PET-OMAD-S (machine-learned potential) run on Pt2Sn3 (space group P63/mmc), (0001) surface, 13.0 Å film finished: γ_surf = 0.84 J/m^2
PBE run on Sc3AlN4 (space group R-3m) finished: calculated Eg = 0.19 eV
PBE run on HfTa₃C₄ (space group R3̄m), P(C) center (next to 2 Hf and 4 Ta), under +3% of biaxial strain in the (111) plane, 1 in 16 finished: unit-cell parameter a = 6.574 angstrom, unit-cell parameter c = 7.779 angstrom, average bond length at the dopant site (6 nearest neighbors) = 2.454 angstrom, change in cell volume per atom = 1.557 %
PBE0@PBE run on In₂GaAlAs₃P (space group Cm), (010) facet, 10.3 Å film finished: calculated direct band gap = 2.430 eV
HSE06 run on Ge₅SSeTe₃ (space group Cm), (010) facet, 6.2 Å film finished: calculated direct band gap = 1.151 eV
LDA run on Zr2Si (space group I4/mcm) (remark: doubtful: it includes the strain energy of another functional's geometry) finished: formation enthalpy = -0.85 eV/atom; vs lab value: formation enthalpy = -209.2 kJ/mol
PBEsol run on CoAl, (110) film, about 10 Å thick, with Hf for the outermost Al finished: mean nearest-neighbour (NN) spacing = 2.432 angstrom, thickness d from the bottommost to the topmost atom = 8.662 angstrom, nearest-neighbor distance between a substituted site and the rest of the film = 2.486 angstrom
LDA run on tetragonal WSi2 (space group I4/mmm) finished: electronic density of states near the Fermi level (within about 0.2 eV) = 0.091 states/eV per atom